Simulation summary

Sr2Bi2O2Te3 (space group C2/m, No. 12) by MACE-MPA-0+D3(BJ) (machine-learned potential) -> shear modulus (Hill average) 19.00 GPa, Young's modulus (Hill average) 48.33 GPa, Poisson's ratio (Hill average) 0.272, longitudinal speed of sound in a polycrystal 2.995 km/s, transverse speed of sound in a polycrystal 1.677 km/s, elastic Debye temperature 184.0 K
Ca2PtAu (space group P4/mmm, No. 123), (110) facet, 12.4 Å thin film by DFT (LDA) (remark: doubtful: it includes the strain energy of another functional's geometry) -> surface energy 0.88 J/m²
VIr2 (space group I41/amd, No. 141), (001) facet, 17.3 Å thin film by PBEsol+DMFT -> computed band gap 0.00 eV
Ti3Sn (space group Pm-3m), Ge substituting for Sn, 1 in 8 by PET-MAD-S 1.6 (machine-learned potential) -> substitution energy -0.49 eV
Ti2TaAg3Al6 (space group I4mm, No. 107), Ti_Ta (q = 0) defect, pure-element reservoirs, 48-atom supercell by DFT-PBEsol -> defect formation energy -0.39 eV
Mg3Pd4Al (space group I4/mmm, No. 139) by r2SCAN+rVV10 -> density of states within about 0.4 eV of the Fermi level 0.368 states/eV per atom
MgPb2S3 (space group Immm, No. 71), V_Pb (q = 0) defect, pure-element reservoirs, 30-atom supercell by DFT-r2SCAN -> defect formation energy 2.24 eV
Ba2Pd6GaAl (space group R-3, No. 148), (11-20) facet, 10.0 Å thin film by HISS -> density of states within about 0.2 eV of the Fermi level 0.283 states/eV per atom